Calculated properties

[r2SCAN+rVV10//rev-vdW-DF2] hydrogen loss from adsorbed cyclo[CH2CH2CH2CH2CH2CH2CH2CH] forming cyclo[CH2CH2CH2CH2CH2CH2CHCH]* and H* on Al/Cu-terminated θ-CuAl2(101) (remark: the same calculation in rev-vdW-DF2 missed its lab check): activation barrier from the adsorbed reactant = 1.18 eV
[ωB97M-V//ωB97X-D3(BJ)] the gas-phase ion-pair formation e⁻ + RhCp(NCMe) → Rh(NCMe)⁺ (rearranged) + Cp⁻ + e⁻, NCMe: acetonitrile (remark: not checked against measurements; far from the other functionals): thermochemical threshold energy at 0 K = 7.62 eV
[DD-r2SCAN] m-hafnium(IV) oxide, Ba_Hf-V_O pair, O site, CN = 3 (Hf), d_avg = 2.08 Å, M = 0 μB (q = 0), 1 μB (q = -1): mass-weighted displacement ΔQ between the charge states (0/-1) = 4.23 amu^½ Å, largest displacement of an atom between the charge states (0/-1) = 0.40 Å
[DD-PBE0] V_O in a-In-Zn-O (In:Zn = 1:1), per-site values, averaged (remark: a learned potential made the glass; not checked against measurements; leaves out sites that trap nothing, so probably too deep for the whole film; some of its traps are shallow in r2SCAN, and may ionise in a larger cell): transition level below conduction band (+2/0) = -0.01 eV, transition level below conduction band (+2/0, after any downhill hop at each charge) = -0.16 eV
[DFT-r2SCAN] Al7GaN8 (#8), Mn_Ga center, alloy with ordered site occupancies: distance from the Mn atom to its nearest neighbour, N (charge +2) = 1.81 Å, displacement of the Mn atom from the lattice site (charge +2) = 0.02 Å, distance from the Mn atom to its nearest neighbour, N (charge +1) = 1.88 Å, displacement of the Mn atom from the lattice site (charge +1) = 0.05 Å, distance from the Mn atom to its nearest neighbour, N (charge 0) = 1.92 Å, displacement of the Mn atom from the lattice site (charge 0) = 0.01 Å
[rev-vdW-DF2] the reaction HCOOH* → CHOH* + O* on Ir(211) precovered with 1.8 CH2CHCH2 per nm², 1.09 nm² cell (remark: this method missed its lab check on clean surfaces' barriers): activation barrier from the adsorbed reactant = 0.71 eV, reverse activation barrier from the separately adsorbed products = 1.21 eV, energy of the transition state less that on the clean surface, both relative to the gas = 0.09 eV
[DFT-r2SCAN] a-Ga-Zn-O (cation ratio Ga:Zn = 2:1), Ga atom (bonded to 4 O; 3.26 Å from the defect) at an O vacancy holding one H (charge -1; as H on metal; the missing O was bonded to 2 Ga and 1 Zn; nearest metals Ga at 1.8 Å, Ga at 1.9 Å, Ga at 3.1 Å, Ga at 3.1 Å and Zn at 3.3 Å) (remark: such values missed their lab check; a learned potential made the glass; metals trap two of the electrons; the sign means little, as η is near 1): quadrupole coupling C_Q of ⁷¹Ga = -10.5 MHz, field-gradient asymmetry η = 0.99
[r2SCAN-D4/SMD//B3LYP-D4] conversion of NH2OH and GeH2(OH)(SiH3) to GeH2(OH)(ONH2) and SiH4 in an aqueous medium, undissociated solutes at 1 mol L⁻¹ in pure water, no explicit solvent molecules (remark: checked against only a few measurements): Gibbs energy of reaction at 25 °C = -25.4 kJ/mol
[PBEsol on r2SCAN+rVV10 geometries] ferroelectric o-phase (Pca21) Hf0.5Zr0.5O2 (001) layer between two grounded Ti-terminated TiN (111) contacts, 8 cation planes thick, ordered alloy, rock-salt TiN strained to fit the film, abrupt single-domain model, polarization counted from cubic fluorite, with Y in place of all the outermost cations and 1/2 O removed for each outermost cation at its top interface, polarized away from the top interface (remark: not checked against measurements; the film became distorted at an interface): out-of-plane electric field in the film (negative if it opposes the polarization) = -7.5 MV/cm
[rev-vdW-DF2] bond scission in SiClI2* yielding SiI2* + Cl* on Si-terminated HfSi(210) (axes chosen so that b < c < a) (remark: not checked against measurements): reaction energy (each species adsorbed separately) = -0.45 eV
[HISS] interstitial H close to the interface of Al2O3 on the In-terminated (001) surface of InAs, 4.5 Å into the amorphous Al2O3 from interface 2, the lower cation-terminated (001) face of InAs against Al2O3, bonded to 1 O at charge +1, bonded to 2 Al at charge -1 (remark: one site in one model; shallow levels aren't counted; includes a wider rearrangement of the stack): stable charge across the gap of InAs = 1 e
[transition-state theory with Eckart tunneling on PBE0-D3(BJ)//ωB97X-D3(BJ)] bimolecular gas-phase abstraction step H + Ta(CH3)3Cl2 → Ta(CH2)(CH3)2Cl2 + H2 (remark: not checked against measurements): log10 of the rate constant in cm³ molecule⁻¹ s⁻¹ (100 °C, high-pressure limit) = -12.1, log10 of the rate constant in cm³ molecule⁻¹ s⁻¹ (200 °C, high-pressure limit) = -11.7, log10 of the rate constant in cm³ molecule⁻¹ s⁻¹ (300 °C, high-pressure limit) = -11.4, log10 of the rate constant in cm³ molecule⁻¹ s⁻¹ (400 °C, high-pressure limit) = -11.1
[DFT-r2SCAN] amorphous In-Zn oxide (In:Zn = 2:1), O atom (bonded to 2 In and 2 Zn; 2.88 Å from the defect) at interstitial H (charge -1; as a hydroxyl; nearest metals Zn at 2.4 Å, Zn at 2.5 Å, Zn at 2.5 Å, Zn at 2.6 Å and In at 3.0 Å) (remark: not checked against measurements; a learned potential made the glass; it may ionize in a larger cell; metals trap two of the electrons, and in HSE06 such forms are almost never as stable as charge +1; without the cell's charged background, about 0.2 eV higher per unit of positive charge; with the core hole its sign may differ): initial-state O 1s binding-energy shift (relative to its element's mean in the defect-free film) = -0.30 eV, initial-state O 1s binding-energy shift (relative to the same atom without the defect) = -0.25 eV
[RPBE on r2SCAN geometries] nickel disilicide (#225), Ru_Si center, Δμ_i ≤ 0 and vacancy E_f ≥ 0 as the only bounds on the rich limits, no limits from other compounds (remark: not checked against measurements): solution energy (Ni-rich, Ru from bulk Ru) = -0.31 eV, solution energy (Si-rich, Ru from bulk Ru) = 0.16 eV
[RPBE//rev-vdW-DF2] elementary step AlF3* + * → AlF2* + F* on Rh(100) (remark: this method puts whole depositions too far uphill): reaction energy (each species adsorbed separately) = 0.79 eV
[DFT-HSE06] rock-salt magnesium monoxide, Al_Mg-Ti_Mg pair, charge +1, spin 1, about C2v symmetry, nucleus: Al with 6 O at 1.95 to 1.97 Å, part of the defect, 3.0 Å from the atom with the most spin: quadrupole coupling eQVzz/h of ²⁷Al = 0.90 MHz, field-gradient asymmetry η = 0.53, net spin on the atom (in its Voronoi cell) = 0.004 electrons, net s spin on the atom (in its PAW sphere) = 0.002 electrons, net d spin on the atom (in its PAW sphere) = 0.001 electrons
[r2SCAN on HSE06 geometries] alpha-gallium mononitride, Ir_Ga center, charge +1, spin 1/2, about Cs symmetry, nucleus: Ga with 4 N at 1.93 to 1.94 Å, 3.26 Å from the atom with the most spin, mean of 2 alike: quadrupole coupling eQVzz/h of ⁶⁹Ga = 8.84 MHz, net spin on the atom (in its Voronoi cell) = 0.013 electrons
[r2SCAN+rVV10//rev-vdW-DF2] the reaction Ti(CH3CH(CH3)O)2* + H* → Ti(CH3CH(CH3)O)* + CH3CH(CH3)OH* on Si/Ti-terminated Ti5Si3(0001) (remark: this method puts whole depositions too far uphill; run without spin, with rev-vdW-DF2's change with spin added; the program warned about an electronic state): reaction energy (each species adsorbed separately) = 2.57 eV
[HSE06 on r2SCAN geometries] amorphous In-Ga-Zn-O (In:Ga:Zn = 1:3:6), Ga atom (bonded to 4 O; 2.58 Å from the defect) at an O vacancy holding one H (charge -1; as H on metal; the missing O was bonded to 1 In, 1 Ga and 2 Zn; nearest metals Zn at 1.5 Å, Ga at 1.7 Å, Zn at 2.0 Å, In at 2.6 Å and Ga at 3.5 Å) (remark: such values missed their lab check; a learned potential made the glass; metals trap two of the electrons, and in HSE06 such forms are almost never as stable as charge +1; the sign means little, as η is near 1): quadrupole coupling C_Q of ⁷¹Ga = -23.1 MHz
[HSE06-D3(BJ) on r2SCAN+rVV10 geometries] one C atom on free-standing monolayer h-BN with a Stone–Wales defect, the relaxed defect's two sides differ, and one is called the upper, at its deepest site (remark: bonds of the sheet break open; new bonds form within the sheet; the atom heals the defect; a lower state that displaces an atom of the sheet isn't counted): net spin moment = 2 μB, calculated gap between the filled and empty levels at Γ (in a periodic sheet of 72 atoms) = 2.81 eV
[rev-vdW-DF2] Al(CH2CHCH2) surface species on a Ni2Al3(10-11) slab with aluminum termination (remark: this method missed its lab check): formation energy (against Al(s), CH4(g) and H2(g)) = 2.19 eV
[PBE0-D3(BJ)/SMD//B3LYP-D4] the aqueous cleavage of the Si-Sn bond of SiH2(OH)-SnH3 (a cluster model of SiGeSn) by HF2⁻, 3 further explicit waters, etchant at 1 mol/L, associative path (remark: this method missed its lab check): Gibbs energy of the reactant complex relative to the separated reactants (25 °C) = 16.2 kJ/mol, Gibbs energy of the first intermediate relative to the separated reactants (adduct, 25 °C) = 33.5 kJ/mol, Gibbs energy of the second intermediate relative to the separated reactants (with the bond broken and a new group on the center, 25 °C) = -7.2 kJ/mol, Gibbs energy of the third transition state relative to the separated reactants (Si-F forms and H transfer, 25 °C) = 12.6 kJ/mol, Gibbs energy of the third intermediate relative to the separated reactants (with the bond broken and a new group on the center, 25 °C) = -1.6 kJ/mol, Gibbs energy of the fourth intermediate relative to the separated reactants (with the bond broken and a new group on the center, 25 °C) = -10.3 kJ/mol
[DFT-r2SCAN] Cu3Al (Pmmn), free-standing 0.74 nm diameter [001] nanowire, with the a axis shorter than b, 16 atoms per repeat, as Al4Cu12: density of states at the Fermi level = 0.372 states/(eV atom)
[RPBE//r2SCAN+rVV10] amorphous Si2N2O surface with 1.7 NH2/nm², 3.4 OH/nm² and 3.4 NH/nm², etch step (*O)Si(OH)3 + H2O(g) → *OH + Si(OH)4(g) (H2O breaking the last Si-O back bond; once the site has reacted with 2 H2O), initial coordination shell of the reacting Si: 4 O at 1.62, 1.62, 1.63 and 1.63 Å, scissile bond 1.62 Å, supercell area 1.18 nm² (remark: not checked against measurements; its edge-sharing tetrahedra may be unusually reactive; one patch of a glass that a learned potential made; one site of one small amorphous model; the surface is metastable, as it has a lower form): reaction energy (from the separated reactants to the separated products) = 0.27 eV, reaction energy (from the separated reactants to the adsorbed products, before desorption) = 0.06 eV, desorption energy of the gaseous product = 0.21 eV
[transition-state theory on r2SCAN+rVV10] single iridium atom on the (111) face of gold (remark: this method missed its lab check on barriers; functionals disagree on its spin; the prefactor is assumed, and may be tenfold off): rate per path of exchange with a surface atom (25 °C) = 37 s⁻¹, rate per path of exchange with a surface atom (100 °C) = 5400 s⁻¹, rate per path of exchange with a surface atom (250 °C) = 1.6e+06 s⁻¹, rate per path of exchange with a surface atom (400 °C) = 3.7e+07 s⁻¹
[HSE06 ΔSCF on r2SCAN+rVV10 geometries] β-Si3N4(0001) with 6.0 NH2 and 6.0 NH per nm², C atom (in C4H10O2Sb; bonded to 3 H and C; one of 2 alike) of the adsorbed product of the step N-H* + Sb(OEt)3 → N-Sb(OEt)2* + EtOH, coverage 0.67 per nm² (remark: its lab check passed, but had no case like this; the product may have lower forms; less sure, as electrons probably drifted into a level that the hole pulls down): core-level C 1s binding energy (from the vacuum level of the adsorbate-free surface, calibrated to one measured line) = 289.13 eV
[DFT-HSE06] hafnium zirconate (#7), Al_Zr-Ta_Hf pair, polar orthorhombic phase, Hf and Zr in alternate (001) planes, charge -1, spin 1/2, about C1 symmetry, nucleus: O with 1 Ta at 2.01 Å, 1 Zr at 2.14 Å and 1 Hf at 2.16 Å, 2.01 Å from the atom with the most spin: isotropic ¹⁷O hyperfine coupling a = 3.60 MHz, axial ¹⁷O hyperfine coupling b (A∥ = a + 2b) = -2.79 MHz, quadrupole coupling eQVzz/h of ¹⁷O = 1.89 MHz, field-gradient asymmetry η = 0.88, net spin on the atom (in its Voronoi cell) = 0.028 electrons
[DFT (LDA)] Y-doped layered hexagonal AlN (8.33% of cation sites, layers held flat), wz (0001) in-plane lattice, ε_∥ = -3%, 1 SQS, Al44Y4N48 (remark: not checked against measurements): lattice constant a = 3.055 Å, lattice constant c = 5.498 Å
[LAK on r2SCAN geometries] amorphous In-Ga-Zn-O (In:Ga:Zn = 1:4:1), Zn atom (bonded to 4 O; 2.41 Å from the defect) at interstitial H (charge +1; as a hydroxyl; nearest metals Ga at 2.3 Å, Zn at 2.4 Å, Zn at 2.4 Å, Ga at 2.7 Å and Ga at 3.0 Å) (remark: such values missed their lab check; a learned potential made the glass): quadrupole coupling C_Q of ⁶⁷Zn = 14.3 MHz
[PBE0-D3(BJ)/SMD//B3LYP-D4] the aqueous cleavage of the Si-N bond of Si(NH2)(OH)2-N(SiH3)2 (a cluster model of silicon nitride) by F⁻ with NH4⁺, 3 further explicit waters, etchant at 1 mol/L, its parts already together, an alternative to the lowest path found, associative path (remark: this method missed its lab check; ωB97M-V's Si-N barriers are far below those from measured etch rates): Gibbs energy barrier at 25 °C (largest rise from the reactants or any minimum reached first) = 58.3 kJ/mol
[DFT-r2SCAN] amorphous In-Ga-Zn-O (In:Ga:Zn = 1:1:2), O atom (neighbours Ga at 1.88 Å (which has 3 O), Ga at 1.88 Å (4 O), In at 2.17 Å (4 O); 5.83 Å from the defect) at an O vacancy (charge +1; the missing O was bonded to 2 Ga and 1 Zn; nearest metals Ga at 1.9 Å, Zn at 2.3 Å, Ga at 2.4 Å, Zn at 3.1 Å and Ga at 3.5 Å) (remark: not checked against measurements; a learned potential made the glass; this form is never the stable one in HSE06): isotropic ¹⁷O hyperfine coupling = -105 MHz, principal ¹⁷O hyperfine value (smallest in size) = -95.0 MHz, principal ¹⁷O hyperfine value (middle in size) = -96.0 MHz, principal ¹⁷O hyperfine value (largest in size) = -124 MHz
[PBEsol on HSE06 geometries] m-zirconium(IV) oxide, Nb_Zr-V_O pair, charge -2, spin 1/2, on the O site with 4 Zr at a mean 2.21 Å, about C1 symmetry, nucleus: Zr with 6 O at 2.11 to 2.24 Å, 3.12 Å from the atom with the most spin (remark: hardly checked against measurements for such a metal; the isotropic part is numerically unsure by about 3 MHz; the isotropic part lacks core polarization): isotropic ⁹¹Zr hyperfine coupling a = -6.01 MHz